Within a mean-field microkinetic model on optB88-vdW//rev-vdW-DF2 (worse than guessing on published processes), thermal atomic layer deposition of Ir by exposing Ir(111) to (η⁵-C₅H₅)Ir(C₂H₄)₂, CH3CH2I and H2 in that order (doses: 10 Pa for 2 s then 100 Pa for 10 s then 100 Pa for 10 s, with 5 s purges) (remark: this model missed its lab check; the model has no sink for the precursor's carbon, so any that stays limits growth; no growth of Ir, with solid C favoured; that may be false, as this functional puts deposition too far uphill; not yet steady) is found to have a net Ir growth per cycle (200 °C) of 0.012 atoms/nm².